First-principles data

O interstitial near the amorphous Hf0.5Zr0.5O2/amorphous SiO2 interface, 4.0 Å into the amorphous Hf0.5Zr0.5O2 from interface 1, bonded to 3 Hf + 1 O at charge +2, bonded to 1 Hf + 1 Si at charge -2 by DFT-HSE06 (remark: one site in one model; the defect moves or rebonds away from this site; this method missed its lab check) → isotropic hyperfine coupling constant A_iso of the 17O nucleus with the most spin density, charge state +1 -51.6 MHz
an O vacancy with added 2 F near the interface of orthorhombic HfO2(100) on amorphous SiO2, 0.7 Å into the orthorhombic HfO2 from interface 1 by DFT-HSE06 (remark: one site in one model; this method missed its lab check) → isotropic hyperfine coupling constant A_iso of the 17O nucleus with the most spin density, charge state +1 -37.8 MHz
Zn on Si's site near the interface of amorphous SiO2 on amorphous InGaZnO4, 1.0 Å into the amorphous SiO2 from interface 1, at a site bonded to 4 O by DFT-HSE06 (remark: one site in one model; this method missed its lab check) → isotropic hyperfine coupling constant A_iso of the 17O nucleus with the most spin density, charge state +2 -42.9 MHz
an O vacancy with added 2 F near the interface of amorphous La2O3 on amorphous SiO2, 1.8 Å into the amorphous La2O3 from interface 1 by DFT-HSE06 (remark: one site in one model; this method missed its lab check) → isotropic hyperfine coupling constant A_iso of the 17O nucleus with the most spin density, charge state +1 -41.4 MHz
O interstitial near the amorphous HfO2/amorphous InGaZnO4 interface, 1.1 Å into the amorphous InGaZnO4 from interface 1, bonded to 1 Hf + 1 O + 1 Zn at charge +2, bonded to 2 In + 1 Zn at charge -2 by DFT-HSE06 (remark: one site in one model; this method missed its lab check) → isotropic hyperfine coupling constant A_iso of the 17O nucleus with the most spin density, charge state +1 -59.8 MHz
interstitial O near the interface of amorphous Al2O3 on β-Ga2O3(-201), 0.7 Å into the β-Ga2O3 from interface 1, bonded to 3 Ga at charge +1, bonded to 3 Ga at charge -2 by DFT-HSE06 (remark: one site in one model; the defect moves or rebonds away from this site; this method missed its lab check) → isotropic hyperfine coupling constant A_iso of the 17O nucleus with the most spin density, charge state +1 -43.7 MHz
O interstitial near the amorphous ZrO2/amorphous Al2O3 interface, 5.3 Å into the amorphous ZrO2 from interface 1, bonded to 1 O + 2 Zr at charge +2, bonded to 3 Zr at charge -2 by DFT-HSE06 (remark: one site in one model; this method missed its lab check) → isotropic hyperfine coupling constant A_iso of the 17O nucleus with the most spin density, charge state +1 -45.8 MHz
C on Si's site near the interface of SiO2 on the polar faces of 4H-SiC, 1.3 Å into the amorphous SiO2 from interface 2, the C face, (000-1), of 4H-SiC against SiO2, at a site bonded to 4 O by DFT-HSE06 (remark: one site in one model; this method missed its lab check) → isotropic hyperfine coupling constant A_iso of the 17O nucleus with the most spin density, charge state +1 -30.2 MHz